DFT results

An O atom (bonded to 3 In and 1 Zn at 2.12 to 2.21 Å) in amorphous multicomponent oxide with In, Ga and Zn cations in a mole ratio of 1:1:2 (defect-free, quenched sample 6) was studied in r²SCAN with semicore states (remark: such values missed their lab check; a learned potential made the glass), where its ¹⁷O C_Q equals 2.63 MHz. Within rev-vdW-DF2//r²SCAN+rVV10, the reaction Hf* + Hacac(g) → Hf(acac)* + H* (on O) at a top Hf atom (originally bonded to 6 O) on HfO₂(1̄11) (monoclinic phase, bare surface) (1.31 nm² cell) (remark: not checked against measurements) is found to have a reaction energy ΔE for taking up the ligand of -2.39 eV. the gas-phase reaction AlCp3 + H2O → AlCp2(OH) + CpH was studied in CCSD(T)//PBE0-D3(BJ) (remark: not checked against measurements), where its molar enthalpy of reaction, Δ_rH_m, at 298 K equals -81.7 kJ mol⁻¹. Within rev-vdW-DF2//r²SCAN+rVV10, the reaction [C2H3O2]* + Mo(cht)(CO)3 → [C2H3O2]Mo(cht)(CO)2* + CO (Mo(cht)(CO)3 = tricarbonyl(cycloheptatriene)molybdenum) at a full inhibitor layer of acetic acid (bound by AcOH → C2H3O2* + ½ H2; 7.4 per nm²), less one molecule per cell, on bare (110) face of tungsten (1.48 nm² cell) (remark: not checked against measurements; a lower path may exist; from a constrained structure, not a true saddle) is found to have a TS energy relative to separated reactants of 2.04 eV and an activation barrier from the adsorbed state of 2.48 eV.